Simulation summary

[the study of a defect (r²SCAN, against HSE06's band edges, with one trapped carrier's self-interaction removed)] BaCa2O3 in P-3m1, no. 164, point defect Mg_Ca: E_f(defect) at E_F = (E_V + E_C)/2 for the most favorable chemical potentials = 1.07 eV, formation energy of the defect on its preferred site (Fermi level at midgap, most favourable chemical potentials) = 1.07 eV
[DFT (r2SCAN)] half-Heusler ZrCoSb in F-43m: V/N = 18.6 Å³/atom
[r²SCAN+rVV10] TiNiSi-type LaPtSn: net magnetization = 0.00 μ_B/atom
[DFT (r2SCAN)] HfZrC2 in R-3m, (10-14) surface: work function Φ = 4.13 eV
[DFT (r2SCAN)] La2AlGe2 in Immm, no. 71: net magnetization = 0.13 μ_B/atom
[hybrid DFT (HSE06)] Cs2SrTa2O7 in I4/mmm, no. 139: calculated bandgap energy = 3.57 eV
[DFT (r2SCAN)] SrMg8Ag4 in I4/mmm, no. 139: bulk modulus = 50 GPa
[r²SCAN+rVV10] Na2TaNiSe4(10-3) surface in C2/c, no. 15: γ_surf = 0.27 J/m²
[DFT (r2SCAN)] Ag3F8 in P21/c: elongation of the equilibrium morphology = 1.044, flatness of the equilibrium crystal shape = 1.96, fractional area of the dominant set of symmetry-equivalent faces on the Wulff polyhedron = 46 %, surface energy weighted by Wulff facet area fractions = 0.29 J/m², E_f of a 5 nm nanoparticle = -1.189 eV atom⁻¹
[DFT (r2SCAN)] TiCu2(110) surface in Cmcm, no. 63: work function Φ = 3.76 eV
[r²SCAN+D4] PtSeS in P3m1: E_form = -0.44 eV atom⁻¹
[DFT (r2SCAN)] Ba3In2O5Cl2 in I4/mmm, no. 139: net magnetization = 0.00 μ_B/atom
[r²SCAN+rVV10] BaY2O4 in Pnma, (001) surface: γ_surf = 1.10 J/m²
[the study of a defect in HSE06 (with r²SCAN+rVV10's lattice and size correction)] Ag2ZnSnTe3S in Cm, no. 8, point defect Sn_i: HSE06 donor charge transition level below the conduction band minimum = 0.37 eV, ionisation energy of the defect's deepest level with respect to the nearer band edge (HSE06) = 0.19 eV
[hybrid DFT (HSE06)] Bi2GeO5 in Cmc21, no. 36: calculated lowest direct bandgap = 3.91 eV; vs expt.: Bi2GeO5 (orthorhombic, Cmc21): optical gap 3.35 eV (powder, nanostructure, from absorption edge near 370 nm, nanosheet microflowers, UV-vis diffuse reflectance)
[DFT (r2SCAN)] KV3O7 in Pmmn (remark: the magnetic order is undecided): max. atomic moment = 0.64 μB, magnetization = 0.00 T, magnetic energy difference ΔE = E_other − E_FM (lowest-energy other order) = -1 meV per magnetic atom